DFT results

We ran r2SCAN+rVV10 on a C atom (in C6H15HfN2; bonded to 3 H and C; 2.5 Å above the adsorbate-free surface's top heavy atom) of the adsorbed product of the step O-Hf(NEtMe)3* → O-Hf(NEtMe)(NMeCHMe)* + HNEtMe (earlier: Hf(NEtMe)4 binds at O-H and loses NEtMe as HNEtMe) on low-cristobalite SiO2 (101) facet terminated by single silanols at 4.9/nm² (coverage 0.61 per nm²) (remark: the product may have lower forms) and found that its shortest C–H bond length is 1.09 Å, its longest C–H bond is 1.10 Å and its C–C bond length is 1.52 Å.

When a C atom (in CH3; bonded to 3 H, and to 3 Ru of the surface) of the adsorbed product of the step OMe* → O* + CH3* (earlier: OMe is adsorbed alone) on bare Ru(0001) (coverage 0.99 per nm²) is calculated with r2SCAN+rVV10 (remark: the product may have lower forms), the shortest C–H bond length is 1.11 Å, the longest C–H bond is 1.12 Å, the shortest C–Ru_surf bond distance is 2.28 Å, the longest adsorbate–surface C–Ru bond is 2.29 Å and the height z (z = 0 at the top heavy atom of the adsorbate-free surface) is 1.7 Å.

We ran r2SCAN+rVV10 on a C atom (in CH3; bonded to 3 H, and to 3 Mo of the surface) of reacted AlMe2(OiPr) (split into C4H10AlO (on Mo) and CH3 (on Mo)) on clean Mo(110) (coverage 0.89 per nm²) (remark: other products may be lower) and found that its shortest C–H bond length is 1.11 Å, its longest C–H bond is 1.12 Å, its shortest C–Mo_surf bond distance is 2.29 Å, its longest adsorbate–surface C–Mo bond is 2.44 Å and its height z (z = 0 at the top heavy atom of the adsorbate-free surface) is 1.8 Å.